First-principles data

With r²SCAN+SOC, we obtain for the (001) CaZnSn surface (Pnma) (7.9 Å film) a DOS near E_F (about ±0.2 eV) of 0.177 states/eV per atom.

Calculations on RaNa₂SiS₄ (I-42m) with PBEsol yield a strong-absorption onset (α = 10 μm⁻¹) of 3.930 eV, a R at 589 nm of 16.08 %, a n at 589 nm of 2.339, an extinction coefficient at 589 nm of 0.000, a n at 193 nm of 2.342 and an extinction coefficient at 193 nm of 1.512.

With PBEsol, we obtain for the Liᵢ[0] defect in Cs₂SrMnBr₆ (P-3m1) (30-atom cell) a total magnetization of the cell of 14 μB and a maximum local spin moment of 4.381 μB.

Calculations on the Pdᵢ[0] defect in Ti₂PdN (P6₃/mmc) (32-atom cell, from the pure elements) with HSE06 (remark: doubtful: it includes the strain energy of another functional's geometry) yield a formation energy E_f of 4.42 eV.

Calculations on the I_Se defect in SrLaAgSSe₂ (Cmcm) (1 in 12) with HSE06 yield a calculated width of the largest electronic gap close to E_F of 2.212 eV and a calculated energy gap between occupied and unoccupied states of 0.000 eV.

With PBEsol, we obtain for the Mo_Hf defect in Hf₆Zr₂N (Fm-3m) (1 in 24) a substitutional energy of 0.99 eV.

Calculations on the Ga_Mg[0] defect (12-fold site) in Mg₄CuGa (C2/c) (24-atom cell) with GAM yield a DOS near E_F (about ±0.4 eV) of 0.364 states/eV per atom.

Calculations on the Mo_W defect in TiWP₂ (P-3m1) (1 in 9) with AM05 (remark: doubtful: it includes the strain energy of another functional's geometry) yield a substitutional energy of -0.43 eV.

With BEEF-vdW, we obtain for MgHfRhGa (F-43m) a DOS near E_F (about ±0.4 eV) of 0.477 states/eV per atom.

With optB88-vdW, we obtain for the (110) BaAg₂Sb₂ surface (P4/nmm) (9.5 Å film) a work function of 4.14 eV.

With r²SCAN, we obtain for Bi substituting for Se (3-fold site) in KCuZrSe3 (Cmcm) (1 in 18) an a-axis length of 3.887 Å, a cell parameter along the b axis of 14.88 Å, a unit-cell edge length c of 10.25 Å, an average distance from the impurity site to the 3 nearest atoms of 2.859 Å and a change in average atomic volume of 1.412 %.

With HSE06, we obtain for the Cu_Pt defect (site 2 of 2) in Ni3Ti-type TiPt₃ (1 in 24) a DOS near E_F (about ±0.4 eV) of 0.291 states/eV per atom.

Calculations on the (10-11) Pd₃S₂ surface (R32) (17.5 Å film) with optB88-vdW yield a work function of 4.94 eV.

Calculations on Y₆MgZn₃Ga₂ (Cm) with r²SCAN yield a bulk elastic modulus of 63 GPa.

Calculations on In₂Ga₆AsSe₇ (P1) (close pair) with HSE06+D3(BJ) yield a calculated width of the largest electronic gap close to E_F of 0.629 eV and a calculated energy gap between occupied and unoccupied states of 0.625 eV.

Calculations on the (100) Sr₂MnO₃F surface (P4/nmm) (5.7 Å film) with HSE06 (remark: not the ground state; doubtful: it includes the strain energy of another functional's geometry) yield a surface energy of 0.89 J m⁻².